First-principles data

We ran r²SCAN on aluminum replacing zinc (AlZn) (site 2 of 2) in BeZnTe2 [Cm] (substitution level 1/8) and found that its substitution energy is 1.73 eV.
We ran r²SCAN on cadmium replacing tantalum (CdTa) in trirutile magnesium tantalate (substitution level 1/8) (remark: doubtful: the moment doesn't fit the electron count, so bands are partly filled on this k-mesh) and found that its net spin moment of the cell is 2.78 μB and its largest spin moment on one atom is 0.340 μB.
When the (110) Ag8In3 surface [C2/m] (film thickness 11.2 Å) is calculated with GGA-PBEsol, the surface energy is 1.04 J/m².
When a neutral missing oxygen atom (VO) in a sheet of ZrP2O6F2 (cell size N_atoms = 33) is calculated with HSE (remark: doubtful), the electron affinity is 3.26 eV.
We ran DFT-LDA on Cl substituting for S (site 1 of 2) in Y4CS3 [I4/mmm] (1 in 12) (remark: doubtful: it includes the strain energy of another functional's geometry) and found that its substitution energy is 0.97 eV.
When the (010) surface of Ba3SiI2 [Fddd] (6.9 Å film) is calculated with r²SCAN, the surface energy is 0.29 J/m².
We ran optPBE-vdW on Y2CoGa2 [C2/m] and found that its computed band gap is 0.00 eV.
We ran DFT-LDA on the (001) surface of NiBi2O6 [P42/mnm] (4.9 Å film) and found that its work function is 5.29 eV.
When Mg3Y3AgZn2 [P-62m] is calculated with SevenNet-l3i5 (machine-learned potential) (remark: doubtful: it relaxed to a cell whose proportions differ from the given one's by over 8%), the shear modulus (Hill average) is 13.83 GPa, the Young's modulus (Hill average) is 38.27 GPa, the elastic constant C11 is 74.56 GPa, the elastic constant C12 is 39.88 GPa, the elastic constant C13 is 53.04 GPa and the elastic constant C33 is 55.80 GPa.
When a neutral missing strontium atom (VSr) (site 1 of 2) in Sr3ZrFe2O9 [P-3m1] (cell size N_atoms = 45) is calculated with WC, the density of states within about 0.4 eV of the Fermi level is 0.275 states/eV per atom, the spin polarisation near the Fermi level is -5.63 %, the net spin moment of the cell is 20.22 μB and the largest spin moment on one atom is 2.706 μB.
When ZrV5Ir2 [P-4m2] is calculated with AM05, the density of states within about 0.4 eV of the Fermi level is 0.867 states/eV per atom.
We ran HISS on the (110) K2Pd2CoS4 surface [Fmmm] (film thickness 5.3 Å) and found that its computed band gap is 1.22 eV.
When In substituting for Bi in Ag4SnBi [F-43m] (1 in 4) is calculated with PET-OMat-S (machine-learned potential), the substitution energy is 0.00 eV.
When BaPtGaSn2 [I4mm] is calculated with r²SCAN, the density of states within about 0.4 eV of the Fermi level is 0.345 states/eV per atom.
When VW2Ge3Si3 [I4mm] is calculated with MACE-MPA-0 (machine-learned potential), the elastic constant C44 is 119.1 GPa, the Poisson's ratio (Hill average) is 0.217, the longitudinal speed of sound in a polycrystal is 6.218 km/s, the transverse speed of sound in a polycrystal is 3.738 km/s and the elastic Debye temperature is 508.3 K.
We ran GGA-PBEsol on the (010) HfPtSi2 surface [Pmn21] (film thickness 17.1 Å) and found that its work function is 3.81 eV.
We ran GGA-PBEsol on a neutral missing titanium atom (VTi) (next to 4 Mo, 4 Ni and 6 Ti) in Ti3MoNi2 [P4/mmm] (vs. pure elements, 24 atoms/cell) and found that its defect formation energy is 3.07 eV.
We ran optPBE-vdW on aluminum replacing cobalt (AlCo) in YCoSn [Pnma] (substitution level 1/8) (remark: doubtful: it includes the strain energy of another functional's geometry) and found that its substitution energy is -0.14 eV.
We ran PET-OMat-S (machine-learned potential) on a neutral missing tungsten atom (VW) (site 2 of 2) in NbW3Si8 [P4/mmm] (vs. pure elements, 48 atoms/cell) and found that its defect formation energy is 3.68 eV.
When bismuth replacing antimony (BiSb) (4-fold site) in ordered SrPd2P0.5Sb1.5 [P-4m2] (substitution level 1/12) is calculated with r2SCAN+SOC (remark: doubtful: it includes the strain energy of another functional's geometry), the substitution energy is 0.68 eV.
We ran r2SCAN+D3(BJ) on As substituting for Se (next to 3 Cd and 1 Mg) in MgCd5S2Se4 [R3] (1 in 8) and found that its net spin moment of the cell is 1 μB and its largest spin moment on one atom is 0.400 μB.
When the (11-20) surface of Y2GaTe [R-3m] (10.1 Å film) is calculated with TM (remark: doubtful: it includes the strain energy of another functional's geometry), the surface energy is 1.22 J/m².
We ran GGA-PBEsol on the (110) V3Mo2Rh surface [P4/mmm] (film thickness 8.6 Å) and found that its computed band gap is 0.00 eV.
When titanium replacing hafnium (TiHf) in HfCuGe2 [P4/nmm] (substitution level 1/8) is calculated with r2SCAN+SOC, the density of states within about 0.4 eV of the Fermi level is 0.361 states/eV per atom.
We ran r²SCAN on ordered FeAsSb0.25P0.75 [Cm] and found that its mean distance from P to its 4 nearest neighbours is 2.326 Å and its mean distance from Sb to its 4 nearest neighbours is 2.495 Å.
When carbon replacing nitrogen (CN) (next to 1 Al and 3 In) in ordered In0.5Al0.5N [R3m] (substitution level 1/16) is calculated with r²SCAN, the lattice constant a is 3.299 Å, the lattice constant c is 33.12 Å, the mean distance from the doped site to its 4 nearest neighbours is 2.068 Å and the change in volume per atom is 0.582 %.
We ran r²SCAN on the (11-20) surface of TaFeB4 [P6/mmm] (7.7 Å film) (remark: doubtful: the cells may be in different spin or electronic states, so their differences needn't come from the stated change) and found that its work function is 4.63 eV.
When CuSn2 [Fm-3m] is calculated with optB88-vdW (remark: doubtful), the density of states within about 0.4 eV of the Fermi level is 0.470 states/eV per atom.
We ran HSE on Ge substituting for P (site 2 of 4) in InAl7P4As4 [Pm] (1 in 16) (remark: doubtful: it includes the strain energy of another functional's geometry) and found that its substitution energy is 2.76 eV.
When the (110) HgGeSe surface [Pmn21] (film thickness 9.9 Å) is calculated with GGA-PBEsol, the surface energy is 0.27 J/m².
We ran HSE12 on the (11-20) CsLiTlBi surface [R3m] (film thickness 4.9 Å) and found that its electron affinity is 2.10 eV.
We ran DD-r2SCANH on ordered Sc0.25Al0.75N [Amm2] and found that its computed widest gap near the Fermi level is 4.841 eV and its computed gap between filled and empty levels is 4.841 eV.